First-principles data

- α-Ti, (0001) surface plane: r2SCAN meta-GGA work function Φ 4.52 eV [observed: work function 4.45 eV (hcp, (0001) face)]
- BaMg$_{10}$Ag$_2$ (Fmmm, #69), (012) surface plane: r2SCAN meta-GGA work function Φ 3.47 eV
- RhPb$_2$ (I4/mcm, #140), (211) surface plane: r2SCAN meta-GGA work function Φ 4.09 eV
- YCuSi$_2$ (C2/m, #12), (111) surface plane: r2SCAN meta-GGA work function Φ 3.82 eV
- Nb2Se3 (P21/m), (10-1) surface: r²SCAN+rVV10 work function Φ 4.84 eV
- Sc8RuAg2 (C2/m), (601) surface: r2SCAN meta-GGA work function Φ 3.34 eV
- ZrNi$_3$Zn$_9$ (C2/m, #12), (001) surface plane, spin polarization neglected: r2SCAN meta-GGA work function Φ 4.17 eV
- Mn$_3$Sn$_2$ (Pnma, #62), (001) surface plane: r2SCAN meta-GGA work function Φ 4.25 eV
- Nd$_3$N$_2$ (P$\bar{3}$m1, #164), (10$\bar{1}$1) surface plane: r2SCAN meta-GGA work function Φ 2.74 eV
- Ni$_3$RuSi$_2$ (P2$_1$/m, #11), (210) surface plane, spin polarization neglected: r2SCAN meta-GGA work function Φ 4.98 eV
- Sm$_2$Dy$_3$Ge$_4$ (P2$_1$/c, #14), (010) surface plane: r2SCAN meta-GGA work function Φ 2.60 eV
- MnOs3 (P63/mmc), (0001) surface: r2SCAN meta-GGA work function Φ 5.01 eV
- Ti$_2$GeH (I4/mcm, #140), (111) surface plane: r2SCAN meta-GGA work function Φ 3.78 eV
- Ti$_4$TaC$_4$ (C2/m, #12), (001) surface plane: r2SCAN meta-GGA work function Φ 3.15 eV
- MgTi$_3$Co$_4$ (R$\bar{3}$m, #166), (01$\bar{1}$5) surface plane: r2SCAN meta-GGA work function Φ 3.79 eV
- La$_3$B$_2$N$_4$ (Immm, #71), (100) surface plane: r2SCAN meta-GGA work function Φ 3.01 eV